Calculated properties

1. one excess H2O in molecular or dissociated (2 OH) form in a-InGaZnO (In/Ga/Zn = 1/2/1), at a site beside a void where it rests at charge 0 as two hydroxyls, with O bonded to Ga at 1.88 Å, Ga at 1.90 Å, and O bonded to Ga at 1.98 Å, Ga at 2.00 Å, Fermi level at the conduction band minimum, against water vapour: HSE06 (remark: a learned potential made the glass; not checked against measurements, and a related check on crystals missed; without dispersion; one site in one model) defect formation energy E^f[X^q] for q = 0 -1.11 eV
2. ZnF2(110), reaction Zn* + F* + Zn(C2H5)2(g) → Zn(C2H5)* + ZnF(C2H5)(g) at a top Zn atom (originally bonded to 5 F), 1.65 nm² cell: r2SCAN+rVV10 (remark: not checked against measurements; a state may be metastable) reaction energy for uptake of the ligand 0.82 eV